Computed values

Calculations on orthorhombic TiPdPt (space group Pnma) with r2SCAN meta-GGA yield a mean interband ε2 from 800 to 2500 nm of 39.
Calculations on NbRhAs2 (space group Pnma) with r2SCAN meta-GGA yield a mean interband ε2 from 800 to 2500 nm of 31.
With r2SCAN meta-GGA, we obtain for TiTa2Nb2B6 (space group Cmmm) a mean interband ε2 from 800 to 2500 nm of 39.
With r2SCAN meta-GGA, we obtain for tetragonal Hf2TaIn (space group P4/mmm) a mean interband ε2 from 800 to 2500 nm of 22.
With r2SCAN meta-GGA, we obtain for orthorhombic Hf2ZrSnN (space group Cmcm) a mean interband ε2 from 800 to 2500 nm of 31.
Calculations on TaNb14In (space group P4/mmm) with r2SCAN meta-GGA yield a mean interband ε2 from 800 to 2500 nm of 58.
Calculations on La2PdAu3Ge4 (space group P4mm) with r2SCAN meta-GGA yield a mean interband ε2 from 800 to 2500 nm of 27.
With r2SCAN meta-GGA, we obtain for Y6Rh2Ge (space group Immm) a mean interband ε2 from 800 to 2500 nm of 36.
Calculations on orthorhombic Sc3CuN (space group Imma) with r2SCAN meta-GGA yield a mean interband ε2 from 800 to 2500 nm of 16.
Calculations on tetragonal Ti2Ru (space group I4/mmm) with r2SCAN meta-GGA yield a mean interband ε2 from 800 to 2500 nm of 25.
Calculations on monoclinic Rh2Zn2Al7 (space group C2/m) with r2SCAN meta-GGA yield a mean interband ε2 from 800 to 2500 nm of 46.
With r2SCAN meta-GGA, we obtain for orthorhombic MgRhIr2 (space group Imm2) a mean interband ε2 from 800 to 2500 nm of 54.
Calculations on orthorhombic VCrB (space group Pnma) with r2SCAN meta-GGA yield a mean interband ε2 from 800 to 2500 nm of 44.
Calculations on ZrRu2Zn (space group P4/mmm) with r2SCAN meta-GGA yield a mean interband ε2 from 800 to 2500 nm of 36.
With r2SCAN meta-GGA, we obtain for monoclinic La3Ru2In3 (space group C2/m) a mean interband ε2 from 800 to 2500 nm of 38.
With r2SCAN meta-GGA, we obtain for Ni3PtSi4 (space group Pm) a mean interband ε2 from 800 to 2500 nm of 18.
With r2SCAN meta-GGA, we obtain for tetragonal TaNb4Rh5 (space group P4/mmm) a mean interband ε2 from 800 to 2500 nm of 24.
With r2SCAN meta-GGA, we obtain for MgRuB (space group Cmcm) a mean interband ε2 from 800 to 2500 nm of 9.0.
Calculations on hexagonal Y3NiIn5 (space group P-62m) with r2SCAN meta-GGA yield a mean interband ε2 from 800 to 2500 nm of 31.
With r2SCAN meta-GGA, we obtain for monoclinic Hf2Ti2N3 (space group C2/m) a mean interband ε2 from 800 to 2500 nm of 33.
With r2SCAN meta-GGA, we obtain for orthorhombic CaMg2Ga6 (space group Immm) a mean interband ε2 from 800 to 2500 nm of 20.
Calculations on monoclinic La3YRu2 (space group C2/m) with r2SCAN meta-GGA yield a mean interband ε2 from 800 to 2500 nm of 21.
Calculations on CaLa2Se3 (space group Immm) with r2SCAN+rVV10 yield a mean interband ε2 from 800 to 2500 nm of 9.0.
Calculations on cubic Cu2P (space group Fm-3m) with r2SCAN meta-GGA yield a mean interband ε2 from 800 to 2500 nm of 3.7.
Calculations on orthorhombic La2NiGe3 (space group Pmm2) with r2SCAN meta-GGA yield a mean interband ε2 from 800 to 2500 nm of 31.
Calculations on tetragonal RuAuZn (space group P4/nmm) with r2SCAN meta-GGA yield a mean interband ε2 from 800 to 2500 nm of 40.
Calculations on monoclinic Pd4Pt3Ga (space group C2/m) with r2SCAN meta-GGA yield a mean interband ε2 from 800 to 2500 nm of 62.
Calculations on orthorhombic Ru3RhGa4 (space group Pmmm) with r2SCAN meta-GGA yield a mean interband ε2 from 800 to 2500 nm of 18.
Calculations on orthorhombic LaPd5 (space group Cmmm) with r2SCAN meta-GGA yield a mean interband ε2 from 800 to 2500 nm of 25.
Calculations on orthorhombic Ta3W (space group Cmmm) with r2SCAN meta-GGA yield a mean interband ε2 from 800 to 2500 nm of 19.
Calculations on tetragonal W2MoAl (space group P42/mmc) with r2SCAN meta-GGA yield a mean interband ε2 from 800 to 2500 nm of 41.
Calculations on monoclinic Pd3AgBi (space group P21/m) with r2SCAN meta-GGA yield a mean interband ε2 from 800 to 2500 nm of 38.